Simulation summary

a Si monovacancy near the interface between Si3N4 and Si(001) (1.2 Å into the Si from interface 1, at a site bonded to 2 N + 2 Si) was studied in r2SCAN meta-GGA (remark: one site in one model; the defect moves or rebonds away from this site; includes a wider rearrangement of the stack; its rebonding leaves an atom further out short of a bond; the same calculation in HSE06 missed its lab check), where its disproportionation energy U_eff for 2 D^q → D^(q+1) + D^(q−1), q = -1 equals 0.63 eV.

Within HISS, a silicon vacancy close to the interface between a SiO2 overlayer and 4H-SiC(11-20) (0.7 Å into the 4H-SiC from interface 1, at a site bonded to 3 C + 1 O) (remark: one site in one model; the defect moves or rebonds away from this site; includes a wider rearrangement of the stack; the same calculation in HSE06 missed its lab check) is found to have a disproportionation energy U_eff for 2 D^q → D^(q+1) + D^(q−1), q = +1 of 1.96 eV.